Simulation summary

Formula & Space group & expt. & Theory & Formation energy from the elements [eV atom⁻¹] \\
\hline
In1 Mg1 Sr3 & Cmcm, No. 63 & - & DFT (r2SCAN) & -0.26 \\
Li2Rh2GeO6 & C2/m & - & DFT (r2SCAN) & -1.54 \\
Ag3 Ba5 & I4/mcm, No. 140 & - & DFT (r2SCAN) & -0.18 \\
Y4ScSe7 & Cm & - & r2SCAN+rVV10 & -2.14 \\
Br1 Cl3 Tl4 & Pmmm, No. 47 & - & r2SCAN+rVV10 & -1.15 \\
Ba2Zn3Ga & Fmmm & - & DFT (r2SCAN) & -0.28 \\
C₁₈H₁₀BF₂N₃ & P1̄, No. 2 & - & r2SCAN+rVV10 & -0.22 \\
C₁₃H₁₈N₂O₅ & P1̄, No. 2 & - & r2SCAN+rVV10 & -0.39 \\
Mg2TiPt9 & P4/mmm & - & DFT (r2SCAN) & -0.75 \\
Ga1 Pd1 Sc1 Zn1 & F4̄3m, No. 216 & - & DFT (r2SCAN) & -0.62 \\
Br5 Er1 Tl2 & C2/c, No. 15 & - & r2SCAN+rVV10 & -1.54 \\
Ca1 Rh5 Zr4 & P4/mmm, No. 123 & - & DFT (r2SCAN) & -0.78 \\
In1 Ni2 Si4 Y4 & C2/m, No. 12 & - & DFT (r2SCAN) & -0.85 \\
RaNbO3 & Pm-3m & - & DFT (r2SCAN) & -3.01 \\
Ga2 Ni1 Pr1 & Cmmm, No. 65 & - & DFT (r2SCAN) & -0.68 \\
F2 Nb1 O4 Rb5 & Amm2, No. 38 & - & DFT (r2SCAN) & -2.51 \\
As1 Co2 Sc5 & I4/mcm, No. 140 & - & DFT (r2SCAN) & -0.50 \\
LiThBr4 & P2/m & - & r2SCAN+rVV10 & -1.75 \\
Cu6 Ga6 Sr1 & Immm, No. 71 & - & DFT (r2SCAN) & -0.21 \\
Ag1 Pu2 Ru1 & P4/mmm, No. 123 & - & DFT (r2SCAN) & -0.21 \\
CaPd2Zn & R-3m & - & DFT (r2SCAN) & -0.62 \\
Ga3 Hf3 Sb3 Zr7 & P6̄2m, No. 189 & - & DFT (r2SCAN) & -0.67 \\
Cu1 Hf1 N1 Ti2 & P4/mmm, No. 123 & - & DFT (r2SCAN) & -0.85 \\
H7 Mn1 Na3 & Fmm2, No. 42 & - & DFT (r2SCAN) & -0.18 \\
Pt1 Sc6 Zn3 & P2₁/m, No. 11 & - & DFT (r2SCAN) & -0.49 \\
Ag5Cl5F2 & C2/m & - & DFT (r2SCAN) & -0.78 \\
Pt2 Rh1 Zn1 & P4/mmm, No. 123 & - & DFT (r2SCAN) & -0.31 \\
Ga1 Ge1 Pt2 Sr1 & P4/nmm, No. 129 & - & DFT (r2SCAN) & -0.88 \\
C₂H₃CuN₄ & P2₁/c, No. 14 & - & r2SCAN+rVV10 & -0.03 \\
Pd3 Zn4 & Immm, No. 71 & - & DFT (r2SCAN) & -0.52 \\
wurtzite AlSb & P6₃mc, No. 186 & AlSb (F-43m): formation enthalpy = -50.4 kJ/mol (298 K) & r2SCAN+rVV10 & -0.23 \\
La2 Ni2 Zn1 & C2/c, No. 15 & - & DFT (r2SCAN) & -0.32 \\